DFT results

We ran r2SCAN+rVV10 on HF(ads) on surface-fluorinated monoclinic-phase ZrO2(-111) with 18.0 F per 100 Å² (molecular adsorbate, areal density 0.75 nm⁻²) (remark: the surface is metastable, as it has a lower form) and found that its shortest bond from adsorbate F to surface Zr is 2.28 Å, its r_min(H···F), hydrogen bond F–H···F with adsorbate as H donor is 1.36 Å and its largest change in d(F–H) from the free to the adsorbed molecule is 0.074 Å.